| Compound | Symmetry | System | Method | E_f [eV atom⁻¹] | observed |
|---|---|---|---|---|---|
| IrSiSe | P21/c | - | r²SCAN | -0.65 | - |
| Ba2Bi2Se5 | P-3m1 | - | r2SCAN+rVV10 | -1.24 | - |
| beta-hafnium nitride bromide | - | - | r2SCAN+rVV10 | -1.95 | - |
| Ca(LuxAl1−x)2O4 (x = 0.625) | Pnma | random alloy | r²SCAN | -3.44 | - |
| ZrxHf1−xVSi (x = 0.25) | P4/nmm | random alloy | r²SCAN | -0.79 | - |
| CuMoO4-III | P-1 | - | r²SCAN | -1.65 | formation enthalpy = -1.63 eV/atom (298 K) |
| Ta2B0.75Co0.25 | I4/mcm | random alloy | r²SCAN | -0.45 | - |
| Bi2O2Te0.375Se0.625 | I4/mmm | random alloy | r²SCAN | -1.01 | - |